Compound & Symmetry & Case & Method & Remark & Result \\
\hline
hydroxylated α-Al2O3(0001) (15.3 bridging OH/nm²) & - & band of the bend of OH bonded to two Al and Hf (the higher in wavenumber of 2 such; 2 modes per cell) at the reacting site before the step O-H* + O-HfCl3* → (O)2HfCl2* + HCl (earlier: HfCl4 binds at O-H and loses Cl as HCl), 1.4 nm² supercell & PBEsol & such values missed their lab check in r2SCAN+rVV10 & harmonic wavenumber (intensity-weighted mean) 1090 cm-1 \\
V_O–SH complex near the a-SiO2/a-InGaZnO4 interface (model 2) & - & depth in a-InGaZnO4 = 0.5 Å, relative to interface 1 & HSE06 & one site in one model; shallow levels aren't counted; the passivant doesn't stay bonded at the defect & stable charge across the gap of amorphous InGaZnO4 1 e \\
Re3Ge7 & Cmcm & r2SCAN structure, axes a < b < c & LAK & - & ballistic conductance per area (across the (001) plane) 0.0594 ×10¹⁵ S/m²; ballistic conductance per area (across the (100) plane) 0.159 ×10¹⁵ S/m²; ballistic conductance per area (across the (010) plane) 0.0613 ×10¹⁵ S/m²; ballistic conductance per area (across the (110) plane) 0.150 ×10¹⁵ S/m²; ballistic conductance per area (across the (101) plane) 0.158 ×10¹⁵ S/m²; ballistic conductance per area (across the (011) plane) 0.0607 ×10¹⁵ S/m² \\
clean Rh(111) surface & - & surface Rh atom (bonded to 9 Rh, and to C and S of the adsorbate; 0.2 Å above the adsorbate-free surface's top heavy atom) beside reacted thiophene (rearranged), 1.01 nm⁻² coverage & PBEsol ΔSCF on r2SCAN+rVV10 geometries & its lab check passed, but had no case like this; other products may be lower & core-level Rh 3d5/2 binding energy (from the Fermi level, calibrated to one measured line) 307.37 eV; core-level Rh 3d5/2 binding-energy shift (relative to the substrate's own line) 0.15 eV \\
oxygen vacancy with incorporated nitrogen near the interface between amorphous HfO2 and the amorphous In2O3 beneath it & - & depth in a-HfO2 = 0.0 Å, relative to interface 1 & HSE06 & one site in one model; a lower structure may be missing; includes a wider rearrangement of the stack; not checked against measurements & binding energy (positive if bound) relative to a free N atom (charge +2 before and after) 2.32 eV; binding energy (positive if bound) relative to a free N atom (Fermi level at the VBM of amorphous In2O3) 5.74 eV; binding energy (positive if bound) relative to a free N atom (Fermi level at mid-gap of amorphous In2O3) 3.71 eV \\
(2×1) phase of H-covered Si(001) & - & band of the Si-H stretch of SiH2 bonded to two Si (4 modes per cell) at the reacting site before the step H* + H* → H2(g) (with one atom from each of two neighbouring top atoms that aren't dimerised (SiH-H and SiH-H); each site atom also has an outer H), 2.4 nm² supercell & r2SCAN+rVV10 & not checked against measurements; this method's intensities are noisy on Si and Ge, and weak ones by twofold or more & infrared intensity (per cell, field normal to the surface) 29 km/mol \\
amorphous In-Ga oxide (In:Ga = 1:5) & - & Ga atom (neighbours O at 1.90, 1.92 and 1.92 Å; nearest metal Ga at 3.11 Å; 1.74 Å from the defect) with the most spin in its sphere at an O vacancy (charge +1; the missing O was bonded to 3 Ga; nearest metals Ga at 1.7 Å, Ga at 2.7 Å, Ga at 2.7 Å, Ga at 3.2 Å and Ga at 3.3 Å) & LAK on r2SCAN geometries & a learned potential made the glass; this form is never the stable one in HSE06 & net s spin on the atom (in its PAW sphere) 0.206 electrons; net p spin on the atom (in its PAW sphere) 0.113 electrons; net d spin on the atom (in its PAW sphere) 0.000 electrons \\
gas-phase ion-pair formation e⁻ + ZnMe(OiPr) → Zn(OiPr)⁻ + CH3⁺ + e⁻ & - & - & B2GP-PLYP-D3(BJ)//ωB97X-D3(BJ) & not checked against measurements & thermochemical threshold energy at 0 K 11.25 eV \\
a-In-Ga-O (cation ratio In:Ga = 3:1) & - & Ga atom (bonded to 4 O; 2.20 Å from the defect) at an O vacancy holding two H (charge +2; as one H on metal and a hydroxyl; the missing O was bonded to 1 In and 2 Ga; nearest metals Ga at 1.7 Å, Ga at 2.2 Å, In at 2.4 Å, In at 3.2 Å and Ga at 3.4 Å) & r²SCAN & such values missed their lab check; a learned potential made the glass; includes a lasting rearrangement of the glass & quadrupole coupling C_Q of ⁷¹Ga 36.6 MHz; field-gradient asymmetry η 0.26 \\
the gas-phase dissociative electron attachment e⁻ + GaMe(SiMe3) → Ga(SiMe3) + CH3⁻ & - & - & ωB97M-V//ωB97X-D3(BJ) & not checked against measurements & thermochemical threshold energy at 0 K 1.74 eV \\
dissociation of adsorbed cyclo[C(CH2CH3)(SiI)CHCHCHCH] into adsorbed EtCp and SiI on the Ni/Si-terminated (111) surface of NiSi & - & - & r2SCAN+rVV10//rev-vdW-DF2 & the same calculation in rev-vdW-DF2 missed its lab check & activation barrier from the adsorbed reactant 0.81 eV \\
rutile GeO2 & P42/mnm & As on Ge's site next to F on O's site, in its lowest form at each charge & DD-r2SCAN & the pair may not be bound; its two charges lie on unlike sites or axes; not checked against measurements & transition level above valence band (+2/0) 3.57 eV; pressure coefficient of the transition level's height above the valence band (+2/0) 25 meV/GPa; pressure coefficient of the transition level's depth below the conduction band (+2/0) 27 meV/GPa \\